Crystal; Method; Remark; Result
HfS2 monolayer on a Ca2N electrode; r2SCAN+rVV10 with HSE06 band edges; "the sheet didn't stay whole; this method failed a lab check: a barrier's change between two contacts, against spectra"; "electron Schottky barrier 0.171 eV; hole Schottky barrier 1.88 eV"
Rh (001)/polar orthorhombic hafnia-type HfO2 (210) interface; r2SCAN+rVV10 with HSE06 band edges; -; electron Schottky barrier 2.84 eV
Au (001)/BeO (10−10) interface; r2SCAN+rVV10 with HSE06 band edges; -; electron Schottky barrier 5.60 eV
In (110)/Rb3AuO (110); r2SCAN+rVV10 with HSE06 band edges; this method failed a lab check: a barrier's change between two metals on one substrate; "electron Schottky barrier 0.101 eV; hole Schottky barrier 0.872 eV"
P6222 NbGe2(0001) on Fddd RuGa2(001), fit 2; r2SCAN+rVV10 with HSE06 band edges; this method failed a lab check: a barrier's change between two metals on one substrate; "electron Schottky barrier 0.541 eV; hole Schottky barrier 0.0479 eV"
Au (111)/KLaO2 (10-14), coincidence cell 3; r2SCAN+rVV10 with HSE06 band edges; this method failed a lab check: a barrier's change between two metals on one substrate; "electron Schottky barrier 3.68 eV; hole Schottky barrier 1.45 eV"
V (110)/PbTi3O7 (001); r2SCAN+rVV10 with HSE06 band edges; this method failed a lab check: a barrier's change between two metals on one substrate; "electron Schottky barrier 0.609 eV; hole Schottky barrier 2.68 eV"
Cmcm HfSi2(010) on I-42d AgGaS2(103); r2SCAN+rVV10 with HSE06 band edges; this method failed a lab check: a barrier's change between two metals on one substrate; "electron Schottky barrier 0.756 eV; hole Schottky barrier 1.51 eV"
monolayer GeSe on Re(10-10); r2SCAN+rVV10 with HSE06 band edges; "the sheet didn't stay whole; this method failed a lab check: a barrier's change between two contacts, against spectra"; "electron Schottky barrier 0.687 eV; hole Schottky barrier 1.18 eV"
tetragonal MoO2 (100)/Ta2O5 (100), coincidence cell 2; r2SCAN+rVV10 with HSE06 band edges; this method failed a lab check: a barrier's change between two metals on one substrate; "electron Schottky barrier 1.81 eV; hole Schottky barrier 2.88 eV"
Ge (110) covered by PtGe2; r2SCAN with HSE06 band edges; -; "electron Schottky barrier 0.737 eV; hole Schottky barrier -0.0842 eV"
Ni3Sn4 (100)/rhombohedral Ga2O3 (01-12); r2SCAN+rVV10 with HSE06 band edges; this method failed a lab check: a barrier's change between two metals on one substrate; "electron Schottky barrier 1.03 eV; hole Schottky barrier 3.60 eV"